Computed values

With r²SCAN, we obtain for ordered Ge<sub>0.9</sub>Si<sub>0.1</sub> (space group Cmcm, orthorhombic) a density ρ of 4.93 g/cc, an energy above the convex hull of competing phases of 36 meV/atom and an atomization energy per atom of 3.92 eV/atom. With r2SCAN+rVV10, we obtain for LiMg<sub>6</sub>ScO<sub>8</sub> (space group Fm-3m, cubic) a density ρ of 3.59 g/cc, an energy above the convex hull of competing phases of 27 meV/atom and an atomization energy per atom of 5.54 eV/atom. Calculations on CaMg<sub>4</sub>PdAl (space group Cmcm, orthorhombic) with r²SCAN yield a density ρ of 2.99 g/cc, an atomization energy per atom of 2.64 eV/atom and a total density of states (TDOS) at E<sub>F</sub> of 0.339 per eV per atom. In the lab, MoSe2 (P63/mmc) shows a density of 6.9 g/cm³ (hexagonal, 298 K) and a cohesive energy of 4.55 eV per atom (heats of formation). With r2SCAN+rVV10, we obtain for 2H-molybdenum diselenide a density ρ of 6.72 g/cc, an energy above the convex hull of competing phases of 6 meV/atom and an atomization energy per atom of 4.55 eV/atom. With r2SCAN+U, we obtain for PdWO<sub>4</sub> (space group Pnma, orthorhombic) a density ρ of 5.58 g/cc. Experimentally, BeI2 (phase not stated) has a density of 4.325 g/cm³ and a cohesive energy of 179.9 kcal/mol. With r²SCAN, we obtain for beryllium iodide (space group Pna2<sub>1</sub>, orthorhombic) a density ρ of 2.18 g/cc, an energy above the convex hull of competing phases of 16 meV/atom and an atomization energy per atom of 2.76 eV/atom. Calculations on In<sub>3</sub>S<sub>4</sub> (space group P3m1, trigonal) with PBEsol yield a density ρ of 4.94 g/cc, an energy above the convex hull of competing phases of 16 meV/atom and a total density of states (TDOS) at E<sub>F</sub> of 0.20 per eV per atom. Calculations on Ti4PdB6 (space group P-6m2) with r²SCAN yield a density ρ of 5.53 g/cc, an energy above the convex hull of competing phases of 42 meV/atom, an atomization energy per atom of 6.43 eV/atom and a total density of states (TDOS) at E<sub>F</sub> of 0.48 per eV per atom.